DFT results

1. α-cristobalite SiO2(101) with 4.9 single silanols per nm², band of the bend of OH bonded to Hf and Si (one mode per cell) at the reacting site after the step O-HfCl3* + iPrOH → O-HfCl2(OiPr)* + HCl (earlier: HfCl4 binds at O-H and loses Cl as HCl), 1.6 nm² cell: DFT (PBEsol) (remark: not checked against measurements; another conformer than in r2SCAN+rVV10; the product may have lower forms; rough, from few k-points) total in-plane IR intensity per cell (both components added) 120 km/mol